DFT results

unsupported 8-cation-layer (011) slab cleaved from ferroelectric o-ZrO$_{2}$ (Pca21), polar c direction, ε$_{∥}$ = +3% (biaxial), each 40 Å² cell carrying 1 extra OH⁻ on its positive surface and 1 extra H⁺ on its negative surface
functional: LDA on r2SCAN+rVV10 geometries
remark: not checked against measurements; sensitive to the arrangement of H
vacuum level at the polarization's positive face minus that at its negative face: 1.49 eV

unsupported 8-cation-layer (011) slab cleaved from ferroelectric o-HfO$_{2}$ (Pca21), P ∥ c, F⁻(ads) on the P+ face and H⁺(ads) on the P− face, 1 of each per 37 Å² cell
functional: PBEsol on r2SCAN+rVV10 geometries
remark: not checked against measurements; sensitive to the arrangement of H
vacuum level at the polarization's positive face minus that at its negative face: 2.39 eV

unsupported 6-cation-layer (001) slab cleaved from ferroelectric o-Hf$_{0.5}$Zr$_{0.5}$O$_{2}$ (Pca21), polar axis [001], Hf planes alternating with Zr planes, adsorbed Cl⁻ (positive face) and H⁺ (negative face), each at a coverage of 1 per 26 Å²
functional: LDA on r2SCAN+rVV10 geometries
remark: not checked against measurements; sensitive to the arrangement of H
vacuum level at the polarization's positive face minus that at its negative face: 0.38 eV